BaCaNi in P21/m
functional: r2SCAN+rVV10
remark: elastically unstable
theoretical density: 3.79 g/cm³

FeZrCl$_6$ in C2/c, no. 15
functional: r2SCAN+U+rVV10
theoretical density: 2.98 g/cm³

AsO$_2$ in P2$_1$/m, no. 11
functional: r2SCAN+rVV10
theoretical density: 4.29 g/cm³

GdCd$_4$O(BO$_3$)$_3$ in Cm, no. 8
functional: r²SCAN
theoretical density: 6.13 g/cm³